First-principles data

Experiment gives HgCu2GeS4 (Pmn21) a density of 5.526 g/cm³ (wurtz-stannite, 300 K, X-ray). Calculations on wurtzite-stannite HgCu2GeS4 (space group Pmn2_1) with DFT (r2SCAN) yield a density of 5.51 g/cm³, an energy above competing phases of 1 meV/atom and a cohesive energy of 3.37 eV/atom.
Calculations on In3Se2 (space group R-3m) (start: r²SCAN) with G0W0@r²SCAN yield a lifetime of electrons at 2 eV by G0W0 of 6.4 fs, an inelastic mean free path of electrons at 2 eV by G0W0 of 3.2 nm, a lifetime of holes at 2 eV by G0W0 of 5.5 fs, an inelastic mean free path of holes at 2 eV by G0W0 of 2.6 nm and an inelastic mean free path of electrons at 5 eV by G0W0 of 1.4 nm.
Calculations on a (213)-oriented surface of HgCuAgGeTe4 (space group I-4) with DFT (r2SCAN) yield a surface energy of 0.3 J/m².
With G0W0@r²SCAN+U, we obtain for LiNiMnO4 (space group Imma) (start: r²SCAN+U) a band gap by G0W0 from r2SCAN+U of 1.20 eV, a least direct gap within one spin by G0W0 from r2SCAN+U of 1.57 eV, a splitting of the conduction edge between the spins by G0W0 from r2SCAN+U of 1.08 eV and a splitting of the valence edge between the spins by G0W0 from r2SCAN+U of 0.96 eV.
Calculations on Bi3AsTe6 (space group R3m) with hybrid DFT (HSE06) (remark: without spin-orbit coupling) yield a computed band gap of 0.5 eV.
Calculations on ordered In0.25Ga0.75N (space group Cm) with r²SCANh, of the electrons alone, at long wavelengths yield a birefringence of 0.046 and a refractive index of 2.373.
With DFT (r2SCAN), we obtain for Mn7P6O24 (space group P-1) a shear modulus of 29 GPa and a Young's modulus of 76 GPa.
With DFT-PBEsol, we obtain for Ru2B3 (space group P6_3/mmc) a phonon-limited resistivity at 300 K of 5 μΩ cm.
With hybrid DFT (HSE06), we obtain for Zr3MgLa2Sr2O12 (space group P1) a computed least direct gap of 5.31 eV.
With DFT (r2SCAN), we obtain for HfZr2C3 (space group P-3m1) a phonon-limited resistivity at 300 K of 16 μΩ cm.
With DFT-PBEsol, we obtain for rocksalt SnAs (space group Fm-3m) a bulk modulus of 74 GPa.
Calculations on TiNi3Al2 (space group P-3m1) (spin-orbit: if heavy) with DFT (r2SCAN) yield a logarithmic mean energy of the phonons that couple of 17.7 meV and a product of λ and the phonons' mean square energy in r2SCAN, with any correction for spin-orbit coupling of 83 meV².
With DFT (r2SCAN), we obtain for a (201)-oriented surface of Pd4CaP2 (space group P4_2/mnm) a surface energy of 1.1 J/m².
Calculations on BeCdS2 (space group Pna2_1) with PBEsol, with HSE06's band energies yield an acoustic phonons' share of the holes' resistance, to the nearest 5% of 10 %, a momentum relaxation time of holes of 21 fs, a hole mobility from full matrix elements, along the best axis of 56 cm²/(V s), a size of the Seebeck coefficient with 10¹⁸ holes per cm³, by that model of 480 μV/K, a holes' density-of-states mass on HSE06's bands of 1.10 mₑ and a weighted hole mobility, the mobility times the density-of-states mass to the power 3/2 of 41 cm²/(V s).
With DFT (r2SCAN), we obtain for KZnP (space group P63/mmc) a density of 3.11 g/cm³, an energy above competing phases of -106 meV/atom and a cohesive energy of 2.50 eV/atom.
Calculations on the (211) surface of W2Mo3Si3 (space group Ibam) with DFT (r2SCAN) yield a surface energy of 2.5 J/m².